First-principles data

Q: What does rev-vdW-DF2 give for NbW3Se8 (space group P-6m2, hexagonal)?
A: The ΔHf is -0.62 eV atom⁻¹.

Task: estimate the PET-OMat-S (machine-learned potential) result for TiNbCo6 (space group P4/mmm, tetragonal).
Answer: ΔHf -0.21 eV atom⁻¹